Calculated properties

We ran rev-vdW-DF2 on F2 H1 P1 (P212121, no. 19) (-2.25% biaxial strain in the (001) plane, other dimensions held) (remark: doubtful) and found that its electron effective mass is 0.93 electron masses.